Computed values

Compound	Case	Functional	Remark	Result
free-standing (-111) slab of monoclinic (P21/c) ZrO2 with 10 cation layers	nothing adsorbed on either face	r²SCAN+rVV10	not checked against measurements	spacing between cation layers 1 and 2 (counted from the surface, mean of both faces) 3.175 Å; spacing between cation layers 2 and 3 (counted from the surface, mean of both faces) 3.165 Å; spacing between cation layers 3 and 4 (counted from the surface, mean of both faces) 3.165 Å; spacing between cation layers 4 and 5 (counted from the surface, mean of both faces) 3.163 Å; spacing between cation layers 5 and 6 (counted from the surface, mean of both faces) 3.163 Å
unsupported (001) nanosheet comprising 2 cationic layers of orthorhombic Pca21-Hf0.5Zr0.5O2	polarized along c, alternating planes of hafnium and zirconium, F⁻ attached to the positive face and fluorine substituted for oxygen on the negative face, 1 of each per 26 Å²	r²SCAN+rVV10	not checked against measurements; it may have no barrier to the lower form; only metastable	spacing between cation layers 1 and 2 (counted from the polarization's positive face) 2.292 Å
t-HfO2 (001) slab in vacuum (P42/nmc, 8 cation layers)	indexing cell: 3.6 × 3.6 × 5.2 Å, in-plane lattice: relaxed, reference area: as cut, surfaces: bare	r²SCAN+rVV10	not checked against measurements; the film left that phase as it relaxed, and what it became depends on the search	spacing between cation layers 1 and 2 (counted from the surface, mean of both faces) 2.439 Å; spacing between cation layers 2 and 3 (counted from the surface, mean of both faces) 2.721 Å; spacing between cation layers 3 and 4 (counted from the surface, mean of both faces) 2.424 Å; spacing between cation layers 4 and 5 (counted from the surface, mean of both faces) 2.714 Å